Computed values

| Crystal | Space group | Case | Method | net magnetic moment μ [μB/atom] |
|---|---|---|---|---|
| hexagonal nickel chloride | P63mc, No. 186 | isolated sheet, number of layers: 1 | r²SCAN+rVV10+SOC | 0.67 |
| tetragonal CoPd6Sb | P4/mmm, No. 123 | - | PBEsol | 0.40 |
| tetragonal VRu4Ge3 | I4/mmm, No. 139 | (100) facet, d_slab = 8.4 Å | PBEsol | 0.00 |
| Fe4Pt | I4/m | - | HISS | 2.45 |